First-principles data

With DFT-PBEsol, we obtain for PbSn5S2Se4 (space group C2/m) (remark: doubtful: the cell and its end members may not have kept one structure) an energy of mixing ΔE_mix (reference states: Pb3SSe2 and Sn3SSe2, both in space group Immm) of 0.652 meV/atom.
Calculations on Pb3Sn3S2Se4 (space group C2) with optB86b-vdW (remark: doubtful: it includes the strain energy of another functional's geometry) yield an energy of mixing ΔE_mix (reference states: Pb3SSe2 and Sn3SSe2, both in space group Immm) of 2.719 meV/atom.